Simulation summary

r²SCAN+rVV10 predicts that bis(ethylcyclopentadienyl)ruthenium adsorbed on a full inhibitor layer of butylphosphonic acid (bound by BuPO3H2 → PC4H10O3* + ½ H2; 5.4 per nm²) on Cu(111) (clean surface) (surface cell area 1.48 nm²) has a nearest-neighbor distance from the molecule's C to inhibitor H of 2.69 Å, a height of the precursor's Ru relative to the undisturbed layer's topmost non-H atom of 3.3 Å and a Q_Bader(adsorbate) of 0.01 e.

r²SCAN+rVV10 predicts that tricarbonyl(cycloheptatriene)molybdenum adsorbed on a full inhibitor layer of bis(dimethylamino)dimethylsilane (bound by SiMe2(NMe2)2 → SiC4H12N* + C2H6N*; 1.3 per nm²) on W(110) (clean surface) (surface cell area 1.48 nm²) (remark: it binds more strongly between the inhibitors) has a nearest-neighbor distance from the molecule's C to inhibitor H of 2.69 Å, a height of the precursor's Mo relative to the undisturbed layer's topmost non-H atom of 3.1 Å and a Q_Bader(adsorbate) of -0.10 e.

r²SCAN+rVV10 predicts that tricarbonyl(trimethylenemethane)ruthenium adsorbed on a full inhibitor layer of acetic acid (bound by AcOH → C2H3O2* + ½ H2; 7.6 per nm²), less one molecule per cell, on Ru(0001) (clean surface) (surface cell area 1.57 nm²) (remark: the inhibitors move aside, over an unknown barrier) has a nearest-neighbor distance from the molecule's C to inhibitor H of 2.66 Å, a height of the precursor's Ru relative to the undisturbed layer's topmost non-H atom of 2.7 Å and a Q_Bader(adsorbate) of -0.02 e.

r²SCAN+rVV10 gives tricarbonyl(cycloheptatriene)molybdenum adsorbed on a full inhibitor layer of pyridine (bound by pyridine → C5H4N* + ½ H2; 4.6 per nm²), less one molecule per cell, on Mo(110) (clean surface) (surface cell area 1.54 nm²) a nearest-neighbor distance from the molecule's C to inhibitor H of 2.65 Å, a height of the precursor's Mo relative to the undisturbed layer's topmost non-H atom of 2.9 Å and a Q_Bader(adsorbate) of -0.05 e.